Computed values

RPBE//r²SCAN+rVV10 gives the reaction C5H14NSi* → CH3* + C4H11NSi* at a full inhibitor layer of (dimethylamino)trimethylsilane (bound by SiMe3(NMe2) → SiC5H14N* + ½ H2; 2.0 per nm²) on bare Co(0001) (1.47 nm² cell) (remark: r2SCAN+rVV10 missed its lab check on layers' densities and losses) an energy barrier to reaction of 1.35 eV.
r²SCAN+rVV10 predicts that the reaction [C3H5O]* + Ru(tmm)(CO)3 → [C3H5O]Ru(tmm)(CO)2* + CO (Ru(tmm)(CO)3 = tricarbonyl(trimethylenemethane)ruthenium) at a full inhibitor layer of acetone (bound by acetone → C3H5O* + ½ H2; 3.4 per nm²) on bare (100) face of TiN (slab cell with a surface area of 1.78 nm²) (remark: not checked against measurements; a higher saddle may lie on the way; from a constrained structure, not a true saddle; its electronic state is in doubt; the constraint may raise the top; the true top may be higher) has an activation energy from the adsorbed state of 2.80 eV.
optB88-vdW//r²SCAN+rVV10 predicts that the reaction Cl* + Hf(MeCp)2Me(OMe) → OMe* + Hf(MeCp)2MeCl (Hf(MeCp)2Me(OMe) = methoxo(methyl)bis(methylcyclopentadienyl)hafnium) on low-cristobalite SiO₂(101) carrying 4.9 surface-bound Cl per nm² (slab cell with a surface area of 1.63 nm²) (remark: r2SCAN+rVV10 missed its lab check on barriers; a higher saddle may lie on the way; an unconfirmed saddle) has an activation energy from the adsorbed state of 0.87 eV and a TS energy relative to separated reactants of 0.00 eV.
RPBE//r²SCAN+rVV10 predicts that the reaction Rh(acac)3 → Rh(acac)2* + acac* (Rh(acac)3 = tris(acetylacetonato)rhodium) on clean Ru(0001) (slab cell with a surface area of 1.57 nm²) (remark: r2SCAN+rVV10 missed its lab check on barriers; crowded by its periodic images; from a constrained structure, not a true saddle; the adsorbed molecule has a nearly broken bond) has an activation energy from the adsorbed state of 0.79 eV.
rev-vdW-DF2//r²SCAN+rVV10 gives the reaction Mo(CO)3(cht·H)* + H2 → Mo(CO)2(cht·H)(H2)* + CO on amorphous TiO₂ at an OH density of 4.1 per nm² on which Mo(cht)(CO)₃ has bound as O-Mo(CO)₃(cht·H)* by taking H from a surface O-H* (slab cell with a surface area of 1.46 nm²) (remark: not checked against measurements; a lower path may exist; one patch of a glass that a learned potential made; the ligand could probably leave far faster unaided) an activation energy from the adsorbed state of 0.96 eV and a TS energy relative to separated reactants of 0.87 eV.
HSE06-D3(BJ)//r²SCAN+rVV10 predicts that the reaction C6H15Si* + H2O → C6H16OSi + H* at a full inhibitor layer of butyl(dimethylamino)dimethylsilane (bound by SiMe2(nBu)(NMe2) + H* → SiC6H15* + C2H7N; 2.5 per nm²) on amorphous HfO₂ with 6.7 OH/nm² (slab cell with a surface area of 1.19 nm²) (remark: r2SCAN+rVV10 missed its lab check on layers' densities and losses; one patch of a glass that a learned potential made; the saddle may be that of another motion) has an activation energy from the adsorbed state of 1.23 eV and a TS energy relative to separated reactants of 0.34 eV.
rev-vdW-DF2//r²SCAN+rVV10 predicts that the reaction O-H* + Mo(PhEt)2 → O-Mo(PhEt)(PhEt·H)* (Mo(PhEt)2 = bis(ethylbenzene)molybdenum) on model native oxide of Mo: a-MoO₃, 4.1 OH nm⁻² (slab cell with a surface area of 1.46 nm²) (remark: r2SCAN+rVV10 missed its lab check on barriers; a higher saddle may lie on the way; a lower path may exist; one patch of a glass that a learned potential made; other bonds change too) has an activation energy from the adsorbed state of 1.64 eV and a TS energy relative to separated reactants of -0.64 eV.
RPBE//r²SCAN+rVV10 predicts that the reaction C4H12NOSi* + H* → C4H13NOSi at a full inhibitor layer of bis(dimethylamino)dimethylsilane (bound by SiMe2(NMe2)2 + H* → SiC4H12N* + C2H7N; 1.9 per nm²) on native-oxide model for ruthenium consisting of a disordered RuO₂ layer on Ru(0001) with 3.8 OH per square nanometre (slab cell with a surface area of 1.57 nm²) (remark: r2SCAN+rVV10 missed its lab check on layers' densities and losses; its electronic state is in doubt; one patch of a glass that a learned potential made) has an energy barrier to reaction of 0.95 eV, a ΔE_rxn (adsorbed products) of 0.81 eV, a reaction energy to the separated products of -0.41 eV and a product desorption energy of -1.22 eV.
optB88-vdW//r²SCAN+rVV10 predicts that the reaction O-H* + HfCp(NMe2)3 → O-Hf(C5H5)(NMe2)2* + HNMe2 (HfCp(NMe2)3 = (cyclopentadienyl)tris(dimethylamido)hafnium) on OH/4H-SiC(0001) (one OH on every first-layer Si) (slab cell with a surface area of 0.98 nm²) (remark: r2SCAN+rVV10 missed its lab check on barriers; a higher saddle may lie on the way; on the hexagonally stacked one of this polytype's two terraces) has an activation energy from the adsorbed state of 0.23 eV and a TS energy relative to separated reactants of -0.75 eV.
r²SCAN+rVV10 predicts that the reaction Si-H* + Hf(MeCp)2Me(OMe) → Si-Hf(MeCp)2(OMe)* + CH4 (Hf(MeCp)2Me(OMe) = methoxo(methyl)bis(methylcyclopentadienyl)hafnium) on Si(100)-(2×1) with one Si–NH₂ and one Si–H per dimer and all Si–NH₂ sites along the same edge of the row (slab cell with a surface area of 1.18 nm²) (remark: this method missed its lab check on barriers; crowded by its periodic images) has an activation energy from the adsorbed state of 1.59 eV.
rev-vdW-DF2//r²SCAN+rVV10 gives the reaction C4H9S* → C4H8 + SH* at a full inhibitor layer of butanethiol (bound by BuSH → C4H9S* + ½ H2; 5.9 per nm²) on clean Cu(100) (slab cell with a surface area of 1.01 nm²) (remark: r2SCAN+rVV10 missed its lab check on layers' densities and losses) an energy barrier to reaction of 1.56 eV, a ΔE_rxn (adsorbed products) of 1.05 eV, a reaction energy to the separated products of 1.05 eV and a product desorption energy of 0.00 eV.
ωB97M-V//r²SCAN+rVV10 predicts that the reaction MoH(C5H5)2* + H2 → MoH2(C5H5)* + CpH on β-Si3N4(0001) with 6.0 OH and 6.0 NH per nm², carrying the product of O-H* + MoCp2H2 → O-MoH(C5H5)2* + H2 (slab cell with a surface area of 1.50 nm²) (remark: not checked against measurements; the slab has a lower form) has an activation energy from the adsorbed state of 2.68 eV, a TS energy relative to separated reactants of 2.60 eV and an overall reaction energy, separated reactants to separated products of 1.60 eV.
RPBE//r²SCAN+rVV10 predicts that the reaction EtOH → OEt* + H* (by O-H scission, on the surface's metal atoms; EtOH = ethanol) on pristine cubic TaN(100), distorted (slab cell with a surface area of 1.54 nm²) (remark: r2SCAN+rVV10 missed its lab check on barriers; a structure isn't fully relaxed; its electronic state is in doubt; the ideal slab's distortion is peculiar to this cell) has an activation energy from the adsorbed state of 0.83 eV and a TS energy relative to separated reactants of 0.53 eV.
RPBE//r²SCAN+rVV10 gives the reaction C3H4F3S* → C3H4F3* + S* at a full inhibitor layer of CF3C2H4SH (bound by CF3C2H4SH → C3H4SF3* + ½ H2; 6.1 per nm²) on bare W(110) (1.48 nm² cell) (remark: r2SCAN+rVV10 missed its lab check on layers' densities and losses; the top and products are at different molecules of the layer) an energy barrier to reaction of 0.66 eV.
r²SCAN+rVV10 predicts that the reaction Ru(dmpd)2 → Ru(dmpd)* + dmpd* (Ru(dmpd)2 = bis(2,4-dimethylpentadienyl)ruthenium) on bare Pt(111) (1.07 nm² cell) (remark: this method missed its lab check on barriers; a higher saddle may lie on the way; an unconfirmed saddle; its electronic state is in doubt; the adsorbed molecule has a nearly broken bond) has an activation energy from the adsorbed state of 1.89 eV.
rev-vdW-DF2//r²SCAN+rVV10 gives the reaction C4H9S* → C4H8 + SH* at a full inhibitor layer of butanethiol (bound by BuSH → C4H9S* + ½ H2; 5.7 per nm²) on bare Ir(111) (1.59 nm² cell) (remark: r2SCAN+rVV10 missed its lab check on layers' densities and losses; a structure isn't fully relaxed) an energy barrier to reaction of 1.55 eV.
HSE06-D3(BJ)//r²SCAN+rVV10 gives the reaction MoO2Br* + H2 → MoHOBr(OH)* on amorphous Al₂O₃ at 7.2 OH per nm² with surface O-MoO₂Br* formed via O-H* + MoO₂Br₂ → O-MoO₂Br* + HBr (slab cell with a surface area of 1.11 nm²) (remark: not checked against measurements; one patch of a glass that a learned potential made; the slab has a lower form) an activation energy from the adsorbed state of 1.70 eV, a TS energy relative to separated reactants of 1.57 eV and a reaction energy from the separated reactants to the adsorbed products of 0.24 eV.
optB88-vdW//r²SCAN+rVV10 gives the reaction O-H* + Hf(MeCp)2Me(OMe) → O-Hf(MeCp)2(OMe)* + CH4 (Hf(MeCp)2Me(OMe) = methoxo(methyl)bis(methylcyclopentadienyl)hafnium) on amorphous Si₂N₂O slab bearing NH₂ (1.7 nm⁻²), OH (3.4 nm⁻²) and NH (3.4 nm⁻²) (slab cell with a surface area of 1.18 nm²) (remark: r2SCAN+rVV10 missed its lab check on barriers; its edge-sharing tetrahedra may be unusually reactive; one patch of a glass that a learned potential made; the slab has a lower form) an activation energy from the adsorbed state of 0.99 eV and a TS energy relative to separated reactants of -0.39 eV.
r²SCAN+rVV10 gives the reaction MoH(C5H5)2* + H2 → MoH2(C5H5)* + CpH on Cu2O(100) with 5.6 bridging OH per nm² (a model of copper's native oxide), carrying the product of MoCp2H2 → MoH(C5H5)2* + H* (slab cell with a surface area of 1.43 nm²) (remark: not checked against measurements) an activation energy from the adsorbed state of 2.04 eV, a TS energy relative to separated reactants of 1.94 eV, a reaction energy from the separated reactants to the adsorbed products of 0.53 eV, an overall reaction energy, separated reactants to separated products of 1.69 eV and a product desorption energy of 1.16 eV.
r²SCAN+rVV10 gives the reaction MoOCl4 → MoOCl3* + Cl* (opening one of the surface's Si-Ge bonds) on Si₀.₅Ge₀.₅(100) whose mixed Si-Ge dimers bear OH on Si and H on Ge, on alternating sides of the row (slab cell with a surface area of 1.22 nm²) (remark: this method missed its lab check on barriers; a lower path may exist; an electron probably moves on adsorption; one random arrangement of the alloy; the saddle covers only part of the step; the saddle may be that of another motion) an activation energy from the adsorbed state of 1.26 eV.
rev-vdW-DF2//r²SCAN+rVV10 predicts that the reaction C7H15F3NSi* → CH2* + C6H13F3NSi* at a full inhibitor layer of (dimethylamino)dimethyl(3,3,3-trifluoropropyl)silane (bound by SiMe2(C2H4CF3)(NMe2) → SiC7H15NF3* + ½ H2; 2.0 per nm²) on bare Mo(110) (1.54 nm² cell) (remark: r2SCAN+rVV10 missed its lab check on layers' densities and losses; the reference surface relaxed to a lower form) has an energy barrier to reaction of 0.31 eV.